DFT results

r²SCAN predicts that a Ga atom (bonded to 4 O; 3.37 Å from the defect) at interstitial H (charge -1; as H on metal; nearest metals In at 1.8 Å, In at 2.8 Å, Zn at 3.1 Å, Ga at 3.1 Å and Zn at 3.3 Å) in melt-quenched amorphous InGaZnO$_{4}$ (quench rate 270 K/ps) (remark: not checked against measurements; a learned potential made the glass; usually not the lowest form at this charge; without the cell's charged background, about 0.2 eV higher per unit of positive charge; with the core hole its sign may differ) has an initial-state Ga 1s binding energy relative to the average for gallium in the defect-free film of -0.02 eV and an initial-state gallium 1s core-electron binding energy minus that of the same atom without the defect of -0.01 eV.
r²SCAN predicts that a Ga atom (bonded to 4 O; 2.92 Å from the defect) at interstitial H (charge -1; as H on metal; nearest metals In at 1.7 Å, Ga at 2.9 Å, In at 3.0 Å, In at 3.4 Å and In at 3.4 Å) in amorphous In-Ga-Zn oxide (In:Ga:Zn = 3:1:2) (remark: not checked against measurements; a learned potential made the glass; usually not the lowest form at this charge; without the cell's charged background, about 0.2 eV higher per unit of positive charge; with the core hole its sign may differ) has an initial-state Ga 1s binding energy relative to the average for gallium in the defect-free film of 0.16 eV and an initial-state gallium 1s core-electron binding energy minus that of the same atom without the defect of -0.15 eV.
r²SCAN gives a Ga atom (bonded to 5 O; 3.66 Å from the defect) at interstitial H (charge -1; as H on metal; nearest metals Ga at 1.6 Å, Ga at 1.9 Å, Ga at 2.8 Å, Ga at 2.9 Å and Ga at 2.9 Å) in non-crystalline Ga$_{2}$O$_{3}$ (remark: not checked against measurements; a learned potential made the glass; usually not the lowest form at this charge; without the cell's charged background, about 0.2 eV higher per unit of positive charge; with the core hole its sign may differ) an initial-state Ga 1s binding energy relative to the average for gallium in the defect-free film of -0.25 eV and an initial-state gallium 1s core-electron binding energy minus that of the same atom without the defect of -0.18 eV.
r²SCAN predicts that a Ga atom (bonded to 4 O; 3.54 Å from the defect) at interstitial H (charge -1; as a hydroxyl; nearest metals Zn at 2.5 Å, Ga at 2.5 Å, In at 2.7 Å, Ga at 2.8 Å and Ga at 2.8 Å) in a-In–Ga–Zn–O with cation ratio In:Ga:Zn = 2:2:1 (remark: not checked against measurements; a learned potential made the glass; metals trap two of the electrons, and in HSE06 such forms are almost never as stable as charge +1; without the cell's charged background, about 0.2 eV higher per unit of positive charge; with the core hole its sign may differ) has an initial-state Ga 1s binding energy relative to the average for gallium in the defect-free film of 0.53 eV and an initial-state gallium 1s core-electron binding energy minus that of the same atom without the defect of -0.01 eV.
r²SCAN gives a Ga atom (bonded to 4 O; to 5 O without the defect; 2.69 Å from the defect) at an O vacancy (charge +2; the missing O was bonded to 3 Ga; nearest metals Ga at 2.5 Å, Ga at 2.7 Å, Ga at 3.3 Å, Zn at 3.3 Å and Zn at 3.4 Å) in a-In–Ga–Zn–O with cation ratio In:Ga:Zn = 1:2:1 (remark: not checked against measurements; a learned potential made the glass; includes a lasting rearrangement of the glass; without the cell's charged background, about 0.2 eV higher per unit of positive charge; with the core hole its sign may differ) an initial-state Ga 1s binding energy relative to the average for gallium in the defect-free film of -0.30 eV and an initial-state gallium 1s core-electron binding energy minus that of the same atom without the defect of -0.01 eV.
r²SCAN predicts that a Ga atom (neighbours O at 1.82, 1.86 and 1.93 Å; H at 1.55 Å; nearest metal Ga at 3.20 Å; 1.55 Å from the defect) at an O vacancy holding one H (charge -1; as H on metal; the missing O was bonded to 2 Ga and 1 Zn; nearest metals Zn at 1.2 Å, Ga at 1.8 Å, Ga at 2.2 Å, Zn at 3.1 Å and Zn at 3.6 Å) in a-In–Ga–Zn–O with cation ratio In:Ga:Zn = 1:3:2 (remark: not checked against measurements; a learned potential made the glass; metals trap two of the electrons, and in HSE06 such forms are almost never as stable as charge +1; includes a lasting rearrangement of the glass; without the cell's charged background, about 0.2 eV higher per unit of positive charge; with the core hole its sign may differ) has an initial-state Ga 1s binding energy relative to the average for gallium in the defect-free film of -0.26 eV and an initial-state gallium 1s core-electron binding energy minus that of the same atom without the defect of 0.04 eV.
r²SCAN gives a Ga atom (bonded to 5 O; 3.85 Å from the defect) at interstitial H (charge +1; as a hydroxyl; nearest metals Ga at 2.2 Å, Ga at 2.3 Å, Ga at 2.6 Å, Ga at 2.8 Å and Ga at 3.4 Å) in a-Ga-Zn-O (cation ratio Ga:Zn = 2:1) (remark: not checked against measurements; a learned potential made the glass; without the cell's charged background, about 0.2 eV higher per unit of positive charge; with the core hole its sign may differ) an initial-state Ga 1s binding energy relative to the average for gallium in the defect-free film of -0.45 eV and an initial-state gallium 1s core-electron binding energy minus that of the same atom without the defect of -0.03 eV.
r²SCAN predicts that a Ga atom (bonded to 4 O; 2.98 Å from the defect) at an O vacancy holding two H (charge 0; as two H on metals; the missing O was bonded to 1 In and 3 Zn; nearest metals Zn at 1.8 Å, In at 2.1 Å, Zn at 2.1 Å, Zn at 2.6 Å and Zn at 3.5 Å) in a-In–Ga–Zn–O with cation ratio In:Ga:Zn = 1:1:2 (remark: not checked against measurements; a learned potential made the glass; with the core hole its sign may differ) has an initial-state Ga 1s binding energy relative to the average for gallium in the defect-free film of 0.52 eV and an initial-state gallium 1s core-electron binding energy minus that of the same atom without the defect of 0.23 eV.
r²SCAN gives a Ga atom (bonded to 4 O; 3.58 Å from the defect) at an O vacancy holding two H (charge +2; as one H on metal and a hydroxyl; the missing O was bonded to 3 In; nearest metals In at 2.1 Å, In at 2.5 Å, Zn at 2.8 Å, In at 2.9 Å and Zn at 3.4 Å) in a-In–Ga–Zn–O with cation ratio In:Ga:Zn = 4:2:3 (remark: not checked against measurements; a learned potential made the glass; without the cell's charged background, about 0.2 eV higher per unit of positive charge; with the core hole its sign may differ) an initial-state Ga 1s binding energy relative to the average for gallium in the defect-free film of 0.15 eV and an initial-state gallium 1s core-electron binding energy minus that of the same atom without the defect of 0.04 eV.
r²SCAN gives a Ga atom (bonded to 5 O; 3.86 Å from the defect) at interstitial H (charge -1; as a hydroxyl; nearest metals Ga at 2.4 Å, Ga at 2.4 Å, Ga at 2.5 Å, In at 2.7 Å and In at 2.9 Å) in a-In–Ga–Zn–O with cation ratio In:Ga:Zn = 1:4:1 (remark: not checked against measurements; a learned potential made the glass; metals trap two of the electrons, and in HSE06 such forms are almost never as stable as charge +1; includes a lasting rearrangement of the glass; without the cell's charged background, about 0.2 eV higher per unit of positive charge; with the core hole its sign may differ) an initial-state Ga 1s binding energy relative to the average for gallium in the defect-free film of 0.27 eV and an initial-state gallium 1s core-electron binding energy minus that of the same atom without the defect of -0.15 eV.
r²SCAN predicts that a Ga atom (bonded to 5 O; 2.81 Å from the defect) at interstitial H (charge -1; as a hydroxyl; nearest metals In at 2.6 Å, Ga at 2.6 Å, Ga at 2.8 Å, In at 2.8 Å and In at 3.1 Å) in a-In–Ga–Zn–O with cation ratio In:Ga:Zn = 10:1:1 (remark: not checked against measurements; a learned potential made the glass; it may ionize in a larger cell; metals trap two of the electrons, and in HSE06 such forms are almost never as stable as charge +1; includes a lasting rearrangement of the glass; without the cell's charged background, about 0.2 eV higher per unit of positive charge; with the core hole its sign may differ) has an initial-state Ga 1s binding energy relative to the average for gallium in the defect-free film of 0.45 eV and an initial-state gallium 1s core-electron binding energy minus that of the same atom without the defect of 0.21 eV.
r²SCAN gives a Ga atom (bonded to 5 O; 2.88 Å from the defect) at an O vacancy holding two H (charge 0; as two H on metals; the missing O was bonded to 2 Ga and 2 Zn; nearest metals Zn at 1.8 Å, Ga at 2.0 Å, Ga at 2.1 Å, Zn at 2.3 Å and Ga at 3.3 Å) in amorphous Ga-Zn oxide (Ga:Zn = 5:1) (remark: not checked against measurements; a learned potential made the glass; with the core hole its sign may differ) an initial-state Ga 1s binding energy relative to the average for gallium in the defect-free film of 0.17 eV and an initial-state gallium 1s core-electron binding energy minus that of the same atom without the defect of 0.07 eV.
r²SCAN gives a Ga atom (bonded to 4 O; 3.94 Å from the defect) at an O vacancy holding one H (charge +1; as H on metal; the missing O was bonded to 1 In and 3 Ga; nearest metals Ga at 2.0 Å, In at 2.3 Å, Ga at 2.4 Å, Ga at 2.9 Å and In at 3.6 Å) in a-In-Ga-O (cation ratio In:Ga = 1:5) (remark: not checked against measurements; a learned potential made the glass; without the cell's charged background, about 0.2 eV higher per unit of positive charge; with the core hole its sign may differ) an initial-state Ga 1s binding energy relative to the average for gallium in the defect-free film of 0.24 eV and an initial-state gallium 1s core-electron binding energy minus that of the same atom without the defect of 0.07 eV.
r²SCAN gives a Ga atom (bonded to 4 O; 3.53 Å from the defect) at interstitial H (charge -1; as a hydroxyl; nearest metals Zn at 2.3 Å, Ga at 2.3 Å, Ga at 2.5 Å, Ga at 3.2 Å and Zn at 3.3 Å) in a-Ga-Zn-O (cation ratio Ga:Zn = 1:1) (remark: not checked against measurements; a learned potential made the glass; it may ionize in a larger cell; metals trap two of the electrons, and in HSE06 such forms are almost never as stable as charge +1; includes a lasting rearrangement of the glass; without the cell's charged background, about 0.2 eV higher per unit of positive charge; with the core hole its sign may differ) an initial-state Ga 1s binding energy relative to the average for gallium in the defect-free film of -0.23 eV and an initial-state gallium 1s core-electron binding energy minus that of the same atom without the defect of 0.09 eV.
r²SCAN gives a Ga atom (bonded to 4 O; 3.94 Å from the defect) at interstitial H (charge -1; as H on metal; nearest metals Zn at 1.6 Å, Zn at 1.7 Å, In at 2.6 Å, Ga at 2.9 Å and Zn at 3.2 Å) in a-In–Ga–Zn–O with cation ratio In:Ga:Zn = 2:1:1 (remark: not checked against measurements; a learned potential made the glass; usually not the lowest form at this charge; includes a lasting rearrangement of the glass; without the cell's charged background, about 0.2 eV higher per unit of positive charge; with the core hole its sign may differ) an initial-state Ga 1s binding energy relative to the average for gallium in the defect-free film of 0.13 eV and an initial-state gallium 1s core-electron binding energy minus that of the same atom without the defect of 0.00 eV.